Formula  Space group  Case  Functional  Remark  Formation energy [eV]
BaLaO  P4/nmm, No. 129  neutral Va_O center, 24-atom cell, chemical potentials of the pure elements  vdW-DF-cx  doubtful: it includes the strain energy of another functional's geometry  6.57
TiCrAl6  P4/mmm, No. 123  neutral Va_Al center (next to 8 Al and 4 Ti), 32-atom cell, chemical potentials of the pure elements  r²SCAN  doubtful: it includes the strain energy of another functional's geometry  2.24
Cu2GeTe3  Fdd2, No. 43  neutral Va_Cu center (site 2 of 3), 24-atom cell, chemical potentials of the pure elements  r²SCAN  -  0.40
GaAl6As7  I-4m2  neutral As vacancy (site 4 of 4), 28-atom cell, from the pure elements  LDA  doubtful: it includes the strain energy of another functional's geometry  3.82